Calculated properties

| crystal | space group | case | theory | result |
|---|---|---|---|---|
| Co₂Ni₃Si₁₀ | R3̄m, No. 166 | +1.6% biaxial strain in the (0001) plane, other dimensions held | GGA-PBEsol | DOS near EF (about ±0.4 eV) 0.239 states/eV per atom; strain energy Es 7.898 meV/atom; average in-plane stress (σxx + σyy)/2 (tensile > 0) 5.946 GPa |
| RuCo₂Ni₂Si₁₀ | R3̄m, No. 166 | +2% biaxial strain in the (0001) plane | GGA-PBEsol | DOS near EF (about ±0.4 eV) 0.298 states/eV per atom; strain energy Es 9.897 meV/atom; average in-plane stress (σxx + σyy)/2 (tensile > 0) 5.571 GPa |
| Ta₃AlC₂ MAX phase | - | - | GGA-PBEsol | DOS near EF (about ±0.4 eV) 0.192 states/eV per atom |
| V₃ReS₆Se₂ | P3m1, No. 156 | on the lattice of Mo3ReS6Se2 | PBE+D3(BJ) | DOS near EF (about ±0.4 eV) 0.608 states/eV per atom; spin polarization near the Fermi level -8.12 %; largest atomic spin magnetic moment 0.751 μB |
| CrWVO₆ | P4̄2₁m, No. 113 | +2.4% biaxial strain in the (001) plane, other dimensions held | GGA-PBEsol | DOS near EF (about ±0.4 eV) 0.364 states/eV per atom; spin polarization near the Fermi level 52.15 %; largest atomic spin magnetic moment 2.757 μB; strain energy Es 17.52 meV/atom; average in-plane stress (σxx + σyy)/2 (tensile > 0) 11.30 GPa |
| Pu2C3-type lanthanum sesquicarbide | - | - | GGA-PBEsol | DOS near EF (about ±0.4 eV) 0.528 states/eV per atom |
| InSb-IV | Cmcm | +0.8% uniaxial strain along [001] | GGA-PBEsol | DOS near EF (about ±0.4 eV) 0.379 states/eV per atom; strain energy Es 0.380 meV/atom; uniaxial tensile stress (negative in compression) 0.487 GPa |
| MgAl₃B₈ | Pmmm, No. 47 | - | r2SCAN meta-GGA | DOS near EF (about ±0.4 eV) 0.091 states/eV per atom; isotropic shear modulus μ (Hill approximation) 109.3 GPa; VRH-averaged elastic modulus E 275.2 GPa |
| MnFeNiO4 | Imma | - | vdW-DF2 | DOS near EF (about ±0.4 eV) 0.315 states/eV per atom; spin polarization near the Fermi level 86.24 %; largest atomic spin magnetic moment 3.482 μB |
| Ta₅NbN₆ | Imm2, No. 44 | +1.6% biaxial strain in the (001) plane | GGA-PBEsol | DOS near EF (about ±0.4 eV) 0.129 states/eV per atom |
| Ni₄B₃ | C2/c, No. 15 | -1.5% biaxial strain in the (100) plane | GGA-PBEsol | DOS near EF (about ±0.4 eV) 0.447 states/eV per atom |
| NbVO₄ | I4₁md, No. 109 | on the lattice of TiVO4 | r2SCAN meta-GGA | DOS near EF (about ±0.4 eV) 0.251 states/eV per atom; spin polarization near the Fermi level 90.30 %; largest atomic spin magnetic moment 1.666 μB |